Simulation summary

At the HSE level, a Ga-on-As antisite (Ga_As) in zincblende gallium arsenide (F4̄3m) (charge -1, spin 1/2, about C3v symmetry, nucleus: Ga with 4 As at 2.46 Å, 6.23 Å from the atom with the most spin, mean of 3 alike) (remark: the isotropic part lacks core polarization) shows a gallium-69 contact hyperfine constant of 37.8 MHz and a Ga-69 dipolar hyperfine constant A_dip (A∥ = A_iso + 2A_dip) of 5.90 MHz.
At the r²SCAN level, Mo on Rh's site at the coherent twin boundary on (111) in Rh (Fm-3m) (remark: this method missed its lab check) shows a Δγ per 1% of sites (dilute random solution estimate) of -8.3 mJ/m².
According to RPBE on rescaled rev-vdW-DF2 geometries, Br_Si in TiSi₂(111) (C54 phase, Si termination, depth 0.6 Å) (shortest axis a, longest axis c, bromine relaxes out of the lattice site) (remark: the same calculation in rev-vdW-DF2 missed its lab check on pure metals; the clean surface is partly reconstructed) has an E_f(Br_Si) vs. HBr(g) − 0.5 H₂(g) and solid Si of -0.32 eV and an E_seg (vs. equivalent site 4.4 Å deep, negative when this site is preferred) of -3.15 eV.
At the HSE level, interstitial H next to interstitial H in hexagonal La2O3 (P-3m1) (charge -1, spin 1/2, about C2 symmetry, nucleus: La with 7 O at 2.35 to 2.87 Å and 1 H at 2.66 Å, 4.78 Å from the atom with the most spin, mean of 2 alike) (remark: this charge is never the stable one; the isotropic part lacks core polarization) shows a smallest-magnitude principal value of the ¹³⁹La hyperfine tensor of 18.1 MHz, a principal ¹³⁹La hyperfine coupling of second-largest magnitude of 18.1 MHz and a largest-magnitude principal value of the ¹³⁹La hyperfine tensor of 27.6 MHz.
At the r²SCAN level, Cl segregated at the Σ5 (210)[001] symmetric tilt grain boundary in bcc Mo (one solute per 0.89 nm² of boundary area) (remark: not checked against measurements) shows a ΔE_seg,FS from substitutional bulk Mo, solute in as-cleaved position, negative if bound of -6.58 eV.
According to GGA-PBEsol, ZrIn3 (I4/mmm) (r2SCAN structure) has a ⟨vF⟩ of 7.20 ×10⁵ m/s.
At the transition-state theory with Eckart tunneling on CCSD(T)//ωB97X-D3(BJ) level, the gas-phase ligand exchange SiH2I2 + SiH2Cl2 → SiH2ClI + SiH2ClI (remark: not checked against measurements; its basis overbinds saddles with such heavy atoms, so the barrier is probably too low) shows a log₁₀ of the rate coefficient in cm³ molecule⁻¹ s⁻¹ at 100 °C in the high-pressure limit of -36.8, a log₁₀ of the rate coefficient in cm³ molecule⁻¹ s⁻¹ at 200 °C in the high-pressure limit of -32.1, a log₁₀ of the rate coefficient in cm³ molecule⁻¹ s⁻¹ at 300 °C in the high-pressure limit of -29.1 and a log₁₀ of the rate coefficient in cm³ molecule⁻¹ s⁻¹ at 400 °C in the high-pressure limit of -26.9.
According to ωB97M-V/SMD//B3LYP-D4 with no outer waters, [Hf(OH)₂(H₂O)₆]²⁺ + C₃H₄O₄ = [Hf(C₃H₂O₄)(H₂O)₆]²⁺ + 2 H₂O (aqueous) (ligand, in any protonation state: malonate) (remark: not checked against measurements, and ωB97M-V/SMD's mean absolute error on binding constants is 8.1 log units) has a decadic logarithm of Keq at 25 °C of 6.7 and a standard Gibbs free energy of reaction at 25 °C of -38.2 kJ/mol.